Calculated properties

[DD-PBE0] interstitial hydrogen in amorphous indium tungsten oxide (In:W = 5:1), Fermi level at the conduction band minimum, against ½H2 (remark: a learned potential made the glass; not checked against measurements; single trapped electrons weren't searched, and may be lower in hybrids): standard deviation of the site-dependent formation energy for the charge state q = +1 = 0.24 eV, standard deviation of the site-dependent formation energy for the charge state q = -1 = 0.31 eV, standard deviation σ of the site-resolved formation energies at charge -1 (hydridic H only at charge -1) = 0.29 eV
[HSE06 hybrid DFT] V_O+2H complex in a-InGaO (In:Ga = 1:5), Fermi level at the conduction band minimum, against ½O2 and ½H2 (remark: a learned potential made the glass; not checked against measurements): standard deviation of the site-dependent formation energy for the charge state q = +2 = 0.48 eV